First-principles data

formula & symmetry & theory & remark & result \\
\hline
Sc$_{2}$Zr$_{2}$Ag & I4/mmm & DFT-r2SCAN & without LO-TO splitting & highest zone-center phonon frequency 182 cm⁻¹ \\
Na2InAlSe4 & I-4 & DD-RSH-CAM & - & calculated band gap 3.7 eV \\